DFT results

| Compound | Space group | System | Theory | Remark | Result |
|---|---|---|---|---|---|
| ordered Ba₀.₅Sr₀.₅TlI₃ | R3 | neutral Sr_{Tl} (site 2 of 2), cell size N_atoms = 30 | r2SCAN+D3(BJ)-ATM | - | net spin moment of the cell 1 μB; largest spin moment on one atom 0.357 μB |
| Fe₃Pt | Pm3̄n | neutral V_{Pt}, cell size N_atoms = 32 | PBEsol | - | density of states within about 0.4 eV of the Fermi level 0.900 states/eV per atom; spin polarisation near the Fermi level -40.26 %; net spin moment of the cell 67.46 μB; largest spin moment on one atom 2.749 μB |
| ordered Zr₀.₅Ti₀.₅VSi₄ | P1 | - | r2SCAN | - | lattice constant a 3.518 Å; lattice constant b 7.103 Å; lattice constant c 7.887 Å |
| EuRh₂Ge₂(100) surface | I4/mmm | t_film = 4.1 Å | PBEsol | doubtful | density of states within about 0.2 eV of the Fermi level 1.260 states/eV per atom |